Calculated properties

formula; symmetry; system; method; remark; Ag impurity formation energy in the Nb-rich limit, referenced to bulk Ag [eV]; Ag impurity formation energy in the N-rich limit, referenced to bulk Ag [eV]
hexagonal niobium mononitride; P6̄m2; silver substituting for niobium, rich limits from the elemental reference phases or the onset of spontaneous vacancy formation, neglecting secondary compound phases; RPBE on r2SCAN geometries; not checked against measurements; 4.77; 2.86